Simulation summary

compound  symmetry  case  method  remark  result
amorphous gallium zinc oxide with an atomic Ga:Zn ratio of 1:1  -  O atom (bonded to 1 Ga and 3 Zn; 2.91 Å from the defect) at an O vacancy (charge +2; the missing O was bonded to 2 Ga and 2 Zn; nearest metals Ga at 1.8 Å, Ga at 2.4 Å, Zn at 2.5 Å, Zn at 2.8 Å and Zn at 2.8 Å)  r²SCAN  such values missed their lab check; a learned potential made the glass; includes a lasting rearrangement of the glass  quadrupole coupling C_Q of ¹⁷O -2.23 MHz; field-gradient asymmetry η 0.25
Ir on Mo's site in free-standing monolayer 2H-MoTe2  -  -  r²SCAN+rVV10  a lower bound, as the guest's own compounds aren't counted; not checked against measurements  formation energy when neutral (Mo-rich, with Ir from fcc Ir) 1.69 eV; formation energy when neutral (Te-rich, with Ir from fcc Ir) 1.03 eV
sigma-5 (310)[001] symmetric tilt grain boundary in fcc Cu with Mn impurity  -  substitutional at a Cu site 3.3 Å from the GB plane, one solute per 0.81 nm²  r²SCAN  this method missed its lab check  segregation energy from a substitutional site in bulk Cu (negative if bound) 0.04 eV
NiAl  Pm-3m  interstitial P  r²SCAN  may depend on the cell's size  relaxation volume (216-site supercell) 24.6 Å³; distance from the defect atom to the nearest Ni atom 2.07 Å
4H-SiC  P63mc  P on C's site next to P on Si's site, in its lowest form at each charge  DD-r²SCAN  not checked against measurements  lowest principal value of the elastic dipole (positive if it expands the crystal) (charge 0) 13.6 eV; middle principal value of the elastic dipole (positive if it expands the crystal) (charge 0) 14.8 eV; highest principal value of the elastic dipole (positive if it expands the crystal) (charge 0) 20.0 eV
neutral Be atom interacting with a neutral Zn atom in vacuum  -  lowest electronic state found, relative to the separated-atom limit  scalar-relativistic MP2  not checked against measurements  interaction energy (1.4 Å apart) 6.374 eV; interaction energy (1.5 Å apart) 4.635 eV; interaction energy (1.6 Å apart) 3.434 eV; interaction energy (1.8 Å apart) 1.986 eV; interaction energy (2 Å apart) 1.103 eV; interaction energy (2.4 Å apart) 0.139 eV
H2S adsorption on fluorinated bixbyite In2O3(111), F coverage 10.1 nm⁻²  -  intact molecule, surface coverage 0.56 nm^-2  r²SCAN+rVV10  one of several forms of this termination; a bond of the surface opens  net Bader charge on the adsorbate 0.20 e; vacuum level shift on adsorption -0.33 eV
polar orthorhombic (Pca21) Hf0.5Zr0.5O2 with Sc on 12.5% of the cation sites and Ta on 12.5% of the cation sites  -  stress-free, one quasi-random Hf12Zr12Sc4Ta4O64 cell  HSE  not checked against measurements  mean optical permittivity 4.61